Calculated properties

Task: estimate the r²SCAN+rVV10 result for the etch step (*N)SiF3 + HF(g) + NH3(g) → *NH + NH3(g) + SiF4(g) (HF breaking the last Si-N back bond, with NH3 as the proton's relay; once the site has reacted with 2 HF) on amorphous Si3N4 surface terminated with 4.3 NH2 and 4.3 NH per nm² (at the silicon atom originally bound to fluorine at 1.58, 1.58 and 1.58 Å and to nitrogen at 1.67 Å, with the 1.67 Å bond being cleaved, 1.16 nm² slab model) (remark: this method missed its lab check on barriers; its edge-sharing tetrahedra may be unusually reactive; one patch of a glass that a learned potential made; one site of one small amorphous model; the surface is metastable, as it has a lower form).
Answer: activation barrier from an intermediate 0.63 eV, saddle-point energy relative to the separated-reactant asymptote -0.79 eV, reverse energy barrier ΔE‡ relative to an intermediate 0.41 eV and overall activation energy (maximum energy rise from any state to any later state, desorption included) 1.29 eV

Task: estimate the HSE06-D3(BJ)//r²SCAN+rVV10 result for the etch step (*O)3SiF + HF(g) → (*O)2SiF2 + *OH (HF breaking the Si-O back bond) on α-quartz SiO2(10-10) with 7.6 vicinal silanols per 100 Å² (computational cell spanning 1.31 nm² in the surface plane) (remark: r2SCAN+rVV10 missed its lab check on barriers; a lower path may exist).
Answer: energy barrier from the adsorbed reactants to the transition state 1.92 eV, saddle-point energy relative to the separated-reactant asymptote 1.26 eV and Ea (reverse) 1.56 eV

Q: What does RPBE//r²SCAN+rVV10 give for the ligand transfer F* + AlCl(CH3)2 → CH3* + AlFCl(CH3), which hands CH3 to the added Zn atom (originally bonded to 5 F) on ZnF2(110) with one added ZnF2 unit (1.65 nm² cell) (remark: r2SCAN+rVV10 missed its lab check on barriers; a higher saddle may lie on the way; a surface atom is also pulled from its site)?
A: The intrinsic activation energy (relative to the adsorbed reactant) is 0.20 eV, the saddle-point energy relative to the separated reactants is -0.91 eV and the transition-state energy relative to the adsorbed products is 0.97 eV.

Task: estimate the HSE06-D3(BJ)//r²SCAN+rVV10 result for the etch step (*Ge)2(*GeH)GeF + H2O(g) → (*Ge)2GeF(OH) + *GeH2 (H2O breaking the Ge-Ge dimer bond) on Ge(100)-2×1 with the dangling bond of every dimer atom saturated by one H (computational cell spanning 1.28 nm² in the surface plane) (remark: r2SCAN+rVV10 missed its lab check on barriers).
Answer: energy barrier from the adsorbed reactants to the transition state 1.19 eV

Q: What does HSE06-D3(BJ)//r²SCAN+rVV10 with a ωB97M-V cluster correction give for the etch step (*C)3Si• + PF5(g) → (*C)3SiF + PF4(g) (the dangling bond taking F from PF5) on hydrogen-terminated 4H-SiC(0001) with one Si-H bond per top-layer Si atom (computational cell spanning 0.98 nm² in the surface plane) (remark: r2SCAN+rVV10 missed its lab check on barriers; on the hexagonally stacked one of this polytype's two terraces; semilocal DFT tends to lower or remove radicals' barriers)?
A: The energy barrier from the adsorbed reactants to the transition state is 0.96 eV, the saddle-point energy relative to the separated-reactant asymptote is 0.73 eV, the backward activation energy Ea,b (adsorbed products as reference) is 2.18 eV and the overall activation energy (maximum energy rise from any state to any later state, desorption included) is 0.96 eV.

Task: estimate the RPBE//r²SCAN+rVV10 result for the reaction Si-H* + Cu(acac)2 → Si-Cu(acac)* + Hacac (ligand exchange on a hydrogen-ended surface) on H-covered Si(100)-(2×1) at 1 ML (one H per dimer atom) (cell cross-section 1.18 nm² parallel to the surface) (remark: not checked against measurements; crowded by its periodic images).
Answer: activation barrier from the adsorbed state 1.40 eV, ΔETS with reactants at infinite separation as reference 1.86 eV, energy barrier of the reverse surface reaction, from adsorbed products 1.19 eV and overall activation energy, largest rise from any state to a later one, with desorption included 1.86 eV

Q: What does rev-vdW-DF2//r²SCAN+rVV10 give for the etch step CF4(g) → CF3 (on 1 Ni) + F (on 3 Ni) (CF4 breaking its C-F bond) on bare Ni(111) (0.83 nm² cell) (remark: not checked against measurements)?
A: The intrinsic activation energy (relative to the adsorbed reactant) is 1.68 eV, the saddle-point energy relative to the separated reactants is 1.55 eV, the Eb,rev is 1.78 eV and the overall energy barrier (largest energy rise from any state to any later state) is 1.68 eV.

Q: What does r²SCAN+rVV10 give for the etch step *InF3 + *O + HF(g) + HF(g) → *InF3-F + *O-H + HF(g) (HF splitting its H-F bond over InF3 and O, with a second HF as the proton's relay) on fluorinated bixbyite In2O3(111), with 10.1 F per nm² (at a site with one In that starts bonded to O at 2.09, O at 2.17, O at 2.29, F at 2.11, F at 2.16 and F at 2.24 Å, 1.78 nm² cell) (remark: not checked against measurements; a higher saddle may lie on the way; a lower path may exist; a surface atom is also pulled from its site; the saddle covers only a later part of the step; the surface has many forms, and lower ones may exist)?
A: The energy barrier from the adsorbed reactants to the transition state is 1.22 eV, the saddle-point energy relative to the separated-reactant asymptote is -0.39 eV and the overall activation energy (maximum energy rise from any state to any later state, desorption included) is 1.29 eV.

Task: estimate the rev-vdW-DF2//r²SCAN+rVV10 result for the reaction O-Ta(NtBu)(NEt2)2* + H2O → O-Ta(NtBu)(NEt2)(OH)* + HNEt2 (co-reactant's ligand exchange; following O-H* + Ta(NtBu)(NEt2)3 → O-Ta(NtBu)(NEt2)2* + HNEt2; the grafted Ta is bonded to one O of the surface) on OH-covered a-Ta2O5 with 4.7 OH nm⁻² (cell cross-section 1.27 nm² parallel to the surface) (remark: r2SCAN+rVV10 missed its lab check on barriers; one patch of a glass that a learned potential made; the starting surface has a lower form).
Answer: activation barrier from the adsorbed state 0.33 eV, ΔETS with reactants at infinite separation as reference -0.36 eV, energy barrier of the reverse surface reaction, from adsorbed products 0.75 eV and overall activation energy, largest rise from any state to a later one, with desorption included 0.73 eV

Task: estimate the r²SCAN+rVV10 result for the reaction Br* + H* → HBr(g) (recombinative desorption) at facing atoms of two dimer rows (Ge-Br and Sn-H) on otherwise hydrogen-covered germanium (001)-(2×1) surface (cell cross-section 2.56 nm² parallel to the surface) (remark: this method missed its lab check on barriers; a spin crossing wasn't calculated; a state with two lone dangling bonds may have a lower, spin-polarized form; no saddle was found).
Answer: ΔE‡ 2.24 eV

Task: estimate the r²SCAN on r²SCAN+rVV10 geometries result for the reaction Si-O + NH3 → Si-NH2 + H-O of one molecule with one Si-O bond in vitreous Zn2SiO4 (at a representative 1.64 Å Si–O bond, with the attacked Si coordinated by 4 O, and the leaving O by 1 Si and 2 Zn at 121° and 125° to that bond) (remark: barely checked against measurements; a learned potential made the glass; other bonds change too; probably about 0.2 eV too low, to judge by coupled cluster on molecules; the search is unsure in glasses with a metal; the highest of 2 saddles; includes the molecule's move from another atom, where it may react more easily; a higher saddle may lie on the way).
Answer: ETS − E(lowest state of the molecule beside the bond) 1.35 eV

Task: estimate the RPBE//r²SCAN+rVV10 result for the etch step *AlF2 + *O + HF(g) + HF(g) → *AlF2-F + *O-H + HF(g) (HF splitting its H-F bond over AlF2 and O, with a second HF as the proton's relay) on alpha-Al2O3(0001) bearing 5.1 terminal F/nm² and 5.1 bridging F/nm² after fluorination (computational cell spanning 1.37 nm² in the surface plane) (remark: not checked against measurements; a barrierless path may exist; a higher saddle may lie on the way; the molecule first splits at other atoms; the saddle covers only a later part of the step).
Answer: energy barrier from the adsorbed reactants to the transition state 0.80 eV and saddle-point energy relative to the separated-reactant asymptote 0.11 eV

Q: What does HSE06-D3(BJ)//r²SCAN+rVV10 give for the reaction ZrCl4 → ZrCl3* + Cl* (dissociative adsorption) on bare amorphous InGaZnO4 (1.16 nm² cell) (remark: r2SCAN+rVV10 missed its lab check on barriers; one patch of a glass that a learned potential made)?
A: The Ea (from the adsorbed state) is 0.46 eV, the saddle-point energy relative to the reactant asymptote is -3.40 eV and the Ea (reverse) is 0.09 eV.

Task: estimate the RPBE//r²SCAN+rVV10 result for the reaction C3H8(g) → CH(CH3)2* + H* (dissociative adsorption; CH(CH3)2 goes to the Al atom and H to the N atom) at two top atoms that face each other across a trough (bare Al and bare N) on bare (10-10) face of AlN (calculated in a cell of 1.23 square nanometers) (remark: r2SCAN+rVV10 missed its lab check on barriers).
Answer: Ea (from the adsorbed state) 0.73 eV, saddle-point energy relative to the reactant asymptote 0.87 eV, Ea (reverse) 1.09 eV and overall activation energy (maximum energy increase from any state to any later state) 0.87 eV

Q: What does rev-vdW-DF2 on r²SCAN+rVV10 geometries give for the reaction W-O + H2S → W-SH + H-O of one molecule with one W-O bond in vitreous WO3 (for the bond that gave the lowest TS in the search) (remark: barely checked against measurements; a learned potential made the glass; its cells are open ones, with large voids; probably about 0.2 eV too low, to judge by coupled cluster on molecules; the search is unsure in glasses with a metal; the attacked bond doesn't fully break; includes the molecule's move from another atom, where it may react more easily)?
A: The ETS − E(lowest state of the molecule beside the bond) is 0.52 eV.

Q: What does HSE06-D3(BJ)//r²SCAN+rVV10 give for the etch step (*C)2(*CH)CH + H2O(g) → (*C)(*CH)CH(OH) + *CH (H2O breaking the C-C back bond) on (2×1)-reconstructed diamond(100) surface, each dimer carbon bonded to a single H (computational cell spanning 1.01 nm² in the surface plane) (remark: r2SCAN+rVV10 missed its lab check on barriers)?
A: The energy barrier from the adsorbed reactants to the transition state is 5.44 eV, the saddle-point energy relative to the separated-reactant asymptote is 5.33 eV, the Ea (reverse) is 1.75 eV and the overall activation energy (maximum energy increase from any state to any subsequent state) is 5.44 eV.

Q: What does rev-vdW-DF2 on r²SCAN+rVV10 geometries give for the reaction Ga-O + NH3 → Ga-NH2 + H-O of one molecule with one Ga-O bond in vitreous Ga2O3 (scission of a representative 1.88 Å bond, with 4 O around the attacked gallium and 3 Ga around the leaving oxygen, whose other bonds lie 123° and 136° from it) (remark: barely checked against measurements; a learned potential made the glass; other bonds change too; probably about 0.2 eV too low, to judge by coupled cluster on molecules; the search is unsure in glasses with a metal; includes the molecule's move from another atom, where it may react more easily; the attacked bond doesn't fully break)?
A: The ETS − E(lowest state of the molecule beside the bond) is 1.31 eV.

Q: What does r²SCAN+rVV10 give for the reaction Cl* + H* → HCl(g) (recombinative desorption) at neighbouring atoms of two dimers in one row (Si-Cl and Ge-H) on otherwise H-terminated Si0.75Ge0.25(001)-(2×1), coherently strained to Si (−1.0% strain) (cell cross-section 2.36 nm² parallel to the surface) (remark: this method missed its lab check on barriers; a lower path may exist; one random arrangement of the alloy; the saddle may be that of another motion)?
A: The ΔE‡ is 2.81 eV, the energy barrier of the reverse surface reaction, from adsorbed products is 0.10 eV and the overall activation energy, largest rise from any state to a later one, with desorption included is 2.91 eV.

Task: estimate the r²SCAN+rVV10 result for the etch step *ReO2 + *O → ReO3(g) (the Re is an adatom, and takes O from the terrace) on Re(0001) with 3.8 O per nm² on its terrace (1.05 nm² cell) (remark: not checked against measurements; a higher saddle may lie on the way).
Answer: kinetic barrier 1.09 eV and transition-state energy relative to the adsorbed products 0.35 eV

Task: estimate the r²SCAN+rVV10 result for the reaction Hf(NMe2)3* → Hf(NMe2)2* + NMe2* (further dissociation; following Hf(NMe2)4 → Hf(NMe2)3* + NMe2*; the grafted Hf is bonded to one N of the surface) on bare cubic TaN(100), distorted (cell cross-section 1.54 nm² parallel to the surface) (remark: not checked against measurements; its electronic state is in doubt; the ideal slab's distortion is peculiar to this cell).
Answer: ΔE‡ 1.40 eV and energy barrier of the reverse step 0.34 eV

Task: estimate the r²SCAN+rVV10 result for the etch step (*Ge)(*Si)(*SiH)GeH + H2O(g) → (*Ge)(*Si)GeH(OH) + *SiH2 (H2O breaking the Ge-Si dimer bond) on Si0.5Ge0.5(100)-(2×1), with one H on each dimer atom (at the Ge that starts bonded to H at 1.54, Si at 2.40, Si at 2.46 and Ge at 2.44 Å, whose 2.46 Å bond breaks, 1.22 nm² cell) (remark: this method missed its lab check on barriers; one random arrangement of the alloy).
Answer: energy barrier from the adsorbed reactants to the transition state 1.52 eV, saddle-point energy relative to the separated-reactant asymptote 1.26 eV, Ea (reverse) 1.34 eV and overall activation energy (maximum energy increase from any state to any subsequent state) 1.52 eV

Task: estimate the r²SCAN+rVV10 result for the reaction O-H* + O-SnI3* → (O)2SnI2* + HI (later ligand exchange; following O-H* + SnI4 → O-SnI3* + HI; the grafted Sn is bonded to one O and one OH of the surface) on hydroxylated rutile SnO2(110), with 4.7 terminal OH and 4.7 bridging OH per nm² (1.29 nm² cell) (remark: this method missed its lab check on barriers; a lower path may exist; sensitive to the slab's thickness; the saddle may be that of another motion).
Answer: ΔE‡ 1.18 eV, barrier for the back reaction out of an intermediate 0.04 eV and overall activation energy, largest rise from any state to a later one, with desorption included 1.43 eV